Calculated properties

At the r2SCAN+rVV10 level, BaTl3 (space group P63/mmc, hexagonal) shows a density of 9.63 g/cm³, an energy above competing phases of 5 meV/atom, a cohesive energy of 2.72 eV/atom and a states at Fermi level of 0.48 per eV per atom.
At the r2SCAN+rVV10 level, AcBiTe (space group P21/m) shows a density of 8.84 g/cm³, an energy above competing phases of -100 meV/atom, a cohesive energy of 4.40 eV/atom and a states at Fermi level of 0.01 per eV per atom.